AsSb5 (Cm), -0.8% equibiaxial strain in (001) | DFT (LDA) | density of states within about 0.2 eV of the Fermi level 0.100 states/eV per atom
RbZrBr3 (P6_3/mmc) | DFT (r2SCAN) | density of states within about 0.2 eV of the Fermi level 0.492 states/eV per atom
PbGa2 (I4/mmm) | DFT (LDA) | density of states within about 0.2 eV of the Fermi level 0.472 states/eV per atom
Ca2Cu2PAs (P-6m2) | DFT-PBEsol | density of states within about 0.2 eV of the Fermi level 0.155 states/eV per atom